We ran LDA on SrYNO (P4/mmm) and found that its ΔHf is -2.65 eV atom⁻¹. When ordered Pt2Ge0.5Si0.5 (P4/mmm, #123) is calculated with r2SCAN, the ΔHf is -0.60 eV atom⁻¹. We ran optB88-vdW on Ba3Ti2S7 (I4/mmm, #139) and found that its ΔHf is -2.03 eV atom⁻¹. When W3Si5Ge (C2) is calculated with HSE06, the ΔHf is -0.21 eV atom⁻¹. When BaPtO3 (C2/m) is calculated with r2SCAN+D3(BJ) (remark: doubtful: it includes the strain energy of another functional's geometry), the ΔHf is -1.74 eV atom⁻¹. When K2NaTa3O9 (P-3m1, #164) is calculated with MACE-MPA-0 (machine-learned potential), the ΔHf is -2.81 eV atom⁻¹. We ran r2SCAN on BaCuSn2 (R-3m) and found that its ΔHf is -0.42 eV atom⁻¹. We ran OFR2 on W2RhC (P6_3/mmc, #194) (remark: doubtful: it includes the strain energy of another functional's geometry) and found that its ΔHf is 0.02 eV atom⁻¹. We ran MS0 on Hf2V3Pt (R-3m) (remark: doubtful: it includes the strain energy of another functional's geometry) and found that its ΔHf is -0.51 eV atom⁻¹. When Sc4Ir2Pt (R-3m) is calculated with MACE-MPA-0 (machine-learned potential), the ΔHf is -0.99 eV atom⁻¹. We ran LDA on BeZn2Se2Te (P3m1, #156) (remark: doubtful: it includes the strain energy of another functional's geometry) and found that its ΔHf is -0.56 eV atom⁻¹. We ran PBEsol on ordered Ga0.875Al0.125As0.875P0.125 (R3m, #160) and found that its ΔHf is -0.34 eV atom⁻¹. We ran PET-OMat-S (machine-learned potential) on PbMoSe4 (I4_1/a, #88) and found that its ΔHf is -0.27 eV atom⁻¹. We ran HSE06 on ZrAgGa (P-6m2, #187) (remark: doubtful: it includes the strain energy of another functional's geometry) and found that its ΔHf is -0.36 eV atom⁻¹. When ZrAuIn (Cmcm, #63) is calculated with rSCAN (remark: doubtful: it includes the strain energy of another functional's geometry), the ΔHf is -0.49 eV atom⁻¹. We ran optPBE-vdW on CuPtSn8 (C222) and found that its ΔHf is -0.10 eV atom⁻¹. We ran r2SCAN on KAuO2 (potassium aurate) (Cmcm, #63) and found that its ΔHf is -0.93 eV atom⁻¹. We ran revTPSS on ZrTiIr (Imma) (remark: doubtful: it includes the strain energy of another functional's geometry) and found that its ΔHf is -0.76 eV atom⁻¹. We ran AM05 on CsCl-type TiRe and found that its ΔHf is -0.38 eV atom⁻¹. We ran HSE06 on CuGa5O8 (F-43m, #216) (remark: doubtful: it includes the strain energy of another functional's geometry) and found that its ΔHf is -1.76 eV atom⁻¹. When Al6PAs5 (P-4m2, #115) is calculated with r2SCAN, the ΔHf is -0.65 eV atom⁻¹. We ran r2SCAN+D3(BJ)-ATM on Ba4B2O6BrCl (P3m1) and found that its ΔHf is -3.06 eV atom⁻¹. We ran SevenNet-0 (machine-learned potential) on Zr2CdC (P6_3/mmc, #194) and found that its ΔHf is -0.62 eV atom⁻¹. We ran PBEsol on CaV2O4 (Fd-3m, #227) and found that its ΔHf is -2.47 eV atom⁻¹.